First-principles data

HfTi4C5 (C2/m), neutral Ti vacancy (site 1 of 2), 30-atom cell, from the pure elements by rev-vdW-DF2 (remark: doubtful: it includes the strain energy of another functional's geometry) → E_form 8.97 eV